First-principles data

monoclinic ZrO2 (P21/c), La on Zr's site / HSE06 / magnitude of the La displacement from its lattice site for defect charge +1 0.15 Å